Calculated properties

two-layer HfSSe on HfS2 heterostructure in the AbC BaC stacking, with Se-Hf-S sequence from the bottom in the top layer, site letters run upward, cations lowercase and anions uppercase, layers constrained to equal in-plane lattice constants by RPA@PBEsol on r2SCAN+rVV10 geometries (remark: not checked against measurements; sensitive to the layer spacing, which this method didn't relax) -> stacking energy ΔE_stack relative to the AbC AcB registry 6.39 meV per unit cell